Calculated properties

r2SCAN gives Sc2InGe2 (scandium indium germanide) [P4/mbm] an imaginary part of the dielectric constant due to interband transitions at 3 eV of 20 and an imaginary part of the dielectric constant due to interband transitions at 5 eV of 8.5.